Simulation summary

compound  space group  case  method  remark  result
Ga4AlP5  Imm2  (100) surface, 7.8 Å film  PET-MAD-S 1.6 (machine-learned potential)  -  surface energy γ 0.90 J/m^2
ordered GaSe0.75S0.25  P3m1, no. 156  substitutional Br on the Se site (site 1 of 3), 1 out of 12  PBE+D3(BJ)  -  calculated widest DOS gap near the Fermi level EF 0.712 eV; calculated occupied-unoccupied gap 0.000 eV
Na6Cl5Br  C2/m, no. 12  neutral Na vacancy (next to 1 Br and 5 Cl), 36-atom host supercell  r²SCAN+D4  -  calculated widest DOS gap near the Fermi level EF 5.661 eV; calculated occupied-unoccupied gap 0.000 eV
H4SnN2F2  C2/m, no. 12  isolated sheet, 1 layer thick  vdW-DF-C09  doubtful  hole eff. mass (directional harmonic avg.) 0.887 m0
VPtSi  F-43m, no. 216  (110) slab, 6.1-Å-thick slab  DFT (PBEsol)  -  net spin moment 0.24 μB/atom
GeCSi3  Cm, no. 8  -  DFT (PBEsol)  -  volume 16.3 Å^3/atom
SnCd2Se2Te  P3m1, no. 156  -  PBEsol+D3  -  density of states within about 0.4 eV of the Fermi energy 0.140 states/eV per atom
Si2GeC  P-4m2, no. 115  -  DFT-LDA  -  density of states within about 0.4 eV of the Fermi energy 0.161 states/eV per atom; formation energy referenced to the P-4m2 phases of Ge3C and Si3C -50.72 meV per atom
FeNiCu  P3m1, no. 156  (11-20) slab, 5.0-Å-thick slab  EAM (force field)  -  surface energy γ 1.81 J/m^2
Sn2Si4CGe5  P1, no. 1  substitutional Bi on the Sn site (site 1 of 2), 1 out of 4  DFT (PBE)  -  length of lattice vector a 3.960 Å; cell parameter along the b axis 6.897 Å; lattice constant c 10.60 Å; avg. dopant–NN distance 2.402 Å; change in cell volume per atom 1.448 %
CdHgS2  Pmn21  (100) surface, 6.3 Å film  DFT (PBE)  -  surface energy γ 0.24 J/m^2
WMo2Si6  C222, no. 21  (001) slab, 13.2-Å-thick slab  DFT (PBEsol)  -  surface energy γ 2.22 J/m^2
HfVO4  Cmmm, no. 65  (010) slab, 6.7-Å-thick slab  revPBE  -  density of states within about 0.2 eV of the Fermi energy 0.296 states/eV per atom; maximum local spin moment 1.076 μB
CuPt-ordered GaP0.5As0.5  -  (11-20) slab, 7.8-Å-thick slab  DFT (PBE)  -  ionization potential 5.16 eV
wulfenite (lead molybdate)  I4_1/a, no. 88  (001) slab, 12.0-Å-thick slab  r²SCAN+rVV10  -  electron affinity χ 4.39 eV
B2CSe  -  isolated sheet  PBE0@PBE  doubtful  ionization potential 5.00 eV